We ran ωB97M-V//ωB97X-D3(BJ) on the gas-phase dissociative electron attachment e⁻ + InHEt → InH + C2H5⁻ (remark: not checked against measurements) and found that its thermochemical reaction threshold ΔE(0 K) is 1.17 eV. When the gas-phase dissociative ionization e⁻ + BBr3(py) → BBr2(py) + Br⁺ + 2 e⁻ (py: pyridine) is calculated with PBE0-D3(BJ)//ωB97X-D3(BJ) (remark: not checked against measurements), the thermochemical reaction threshold ΔE(0 K) is 14.66 eV. When dissociative electron attachment to gas-phase WCl5(OH) yielding Cl⁻ and WCl4(OH) is calculated with ωB97M-V//ωB97X-D3(BJ) (remark: not checked against measurements; far from the other functionals), the thermochemical reaction threshold ΔE(0 K) is -1.70 eV. We ran CCSD(T)//ωB97X-D3(BJ) on the gas-phase dissociative electron attachment e⁻ + CuCl(CNMe) → CuCl⁻ + CNMe (CNMe: methyl isocyanide) (remark: not checked against measurements) and found that its thermochemical reaction threshold ΔE(0 K) is 1.11 eV.